DFT results

When ZrSnO4 (P212121) is calculated with N12, the mean high-frequency relative permittivity is 5.207 and the directionally averaged long-wavelength refractive index is 2.282.
We ran AK13 on CaGa2Te4 (P-42m) and found that its mean high-frequency relative permittivity is 5.526 and its directionally averaged long-wavelength refractive index is 2.351.
We ran GGA-PBEsol on caesium lead bromide (CsPbBr3) (I4/mcm) (+1.6% biaxial strain parallel to (110)) and found that its mean high-frequency relative permittivity is 4.540 and its directionally averaged long-wavelength refractive index is 2.131.
We ran GGA-PBEsol on CaBi2S2O2 (Cm) (remark: doubtful) and found that its mean high-frequency relative permittivity is 6.992 and its directionally averaged long-wavelength refractive index is 2.644.
We ran r2SCAN+D3(BJ) on Ag2ScBO4 (I-4) (shear strain of +3.6% between the [100] and [001] directions) and found that its mean high-frequency relative permittivity is 4.600 and its directionally averaged long-wavelength refractive index is 2.145.
When CsRbMg2As2 (P4mm) is calculated with GGA-PBEsol (remark: doubtful), the mean high-frequency relative permittivity is 7.253 and the directionally averaged long-wavelength refractive index is 2.693.
When ScBiSe3 (P21/m) is calculated with GGA-PBEsol (remark: doubtful), the mean high-frequency relative permittivity is 12.10 and the directionally averaged long-wavelength refractive index is 3.478.
When Ba2HfPtO6 (Fm-3m) is calculated with GGA-PBEsol, the mean high-frequency relative permittivity is 5.888, the directionally averaged long-wavelength refractive index is 2.427 and the optical anisotropy Δn (ne − no) is 0.000.
We ran GGA-PBEsol on Ac4N2O2BrCl (C222) (remark: doubtful) and found that its mean high-frequency relative permittivity is 5.427 and its directionally averaged long-wavelength refractive index is 2.330.
When TeSe3O12 (P2) is calculated with GGA-PBEsol (remark: doubtful), the mean high-frequency relative permittivity is 5.052 and the directionally averaged long-wavelength refractive index is 2.248.
We ran GGA-PBEsol on ordered In0.6Al0.4P (I-4m2) (+1% biaxial strain parallel to (001)) (remark: doubtful) and found that its mean high-frequency relative permittivity is 9.932 and its directionally averaged long-wavelength refractive index is 3.151.
We ran GGA-PBEsol on NaAgCdSnS4 (I-4) (cell parameters taken from NaAgZnSnS4) (remark: doubtful) and found that its mean high-frequency relative permittivity is 6.337 and its directionally averaged long-wavelength refractive index is 2.517.
We ran GGA-PBEsol on Rb3K2AgBiSb (R3m) (remark: doubtful) and found that its mean high-frequency relative permittivity is 7.565 and its directionally averaged long-wavelength refractive index is 2.750.
We ran r2SCAN+D3(BJ) on InGaAl2P4 (Cm) (-1.5% biaxial strain parallel to (001)) and found that its mean high-frequency relative permittivity is 8.310 and its directionally averaged long-wavelength refractive index is 2.883.
We ran LDA on silver tetracyanoborate (AgBC4N4) (P-43m) and found that its mean high-frequency relative permittivity is 2.530, its directionally averaged long-wavelength refractive index is 1.591 and its optical anisotropy Δn (ne − no) is 0.000.
When LiBa4AuC2O10 (I-42m) is calculated with r2SCAN+D3(BJ), the mean high-frequency relative permittivity is 3.519, the directionally averaged long-wavelength refractive index is 1.876 and the optical anisotropy Δn (ne − no) is -0.049.
We ran GGA-PBEsol on LuInC3N6 (R3c) and found that its mean high-frequency relative permittivity is 4.026, its directionally averaged long-wavelength refractive index is 2.007 and its optical anisotropy Δn (ne − no) is 0.589.
We ran r2SCAN+D3(BJ) on SrLaAgS3 (C2/m) and found that its mean high-frequency relative permittivity is 5.941 and its directionally averaged long-wavelength refractive index is 2.438.
We ran GGA-PBEsol on Cu2Hg2Sc2TeS5 (P1) (remark: doubtful) and found that its mean high-frequency relative permittivity is 10.25 and its directionally averaged long-wavelength refractive index is 3.201.
When Na2CdThTe4 (P2/m) is calculated with GGA-PBEsol (remark: doubtful), the mean high-frequency relative permittivity is 8.672 and the directionally averaged long-wavelength refractive index is 2.945.
We ran r2SCAN+D3(BJ)-ATM on Cs3TlF4 (R3m) and found that its mean high-frequency relative permittivity is 2.568, its directionally averaged long-wavelength refractive index is 1.602 and its optical anisotropy Δn (ne − no) is 0.009.
We ran r²SCAN on InMoO4F (C2/m) (ε_[001] = +3%, uniaxial) and found that its mean high-frequency relative permittivity is 2.887 and its directionally averaged long-wavelength refractive index is 1.699.
We ran LDA on Ca3PBr3 (Pm-3m) (ε_[001] = -1%, uniaxial) (remark: doubtful) and found that its mean high-frequency relative permittivity is 5.549 and its directionally averaged long-wavelength refractive index is 2.356.
We ran r²SCAN on Cs2NaTaTeSe3 (Cm) and found that its mean high-frequency relative permittivity is 4.104 and its directionally averaged long-wavelength refractive index is 2.026.